Computed values

hybrid DFT (HSE06) gives Rb2KWCl8 in P-1 a calculated E_g of 1.4 eV. hybrid DFT (HSE06) predicts that Ag2TeS in Cmc21 has a calculated E_g of 0.0 eV.